We ran DFT-HSE06 on Cu3AsO2Se2 (space group C2) and found that its theoretical band gap is 0.00 eV.

When Ba₂CdB₂O₆ (space group C2/m) (+1% uniaxial strain parallel to [010]) is calculated with evGW0@r²SCAN, the theoretical band gap is 5.61 eV.

We ran DFT-r2SCAN on AgGaSiSe₄ (space group I4̄) and found that its theoretical band gap is 2.02 eV. In the lab, AgGaSiSe4 (orthorhombic) shows a band gap of 2.33 eV (300 K).

We ran r²SCAN+D3(BJ)-ATM on Mg₃Cd₂ZnS₆ (space group P3m1) and found that its theoretical band gap is 2.27 eV.

When Cs₄BeAs₂ (space group R3̄m) is calculated with DD-RSH-CAM+SOC, the theoretical band gap is 2.08 eV.

When MgCuZnCdSe₄ (space group I4̄) (at a pressure of 6 GPa) is calculated with DFT-HSE06 (remark: doubtful: it relaxed to a cell whose proportions differ from the given one's by over 8%), the theoretical band gap is 0.00 eV.

When ZnAgCu (space group I4mm) is calculated with DFT-PBEsol, the theoretical band gap is 0.00 eV.

When Mn₅Pt (space group Cmmm) is calculated with PBEsol+SOC (remark: doubtful), the theoretical band gap is 0.00 eV.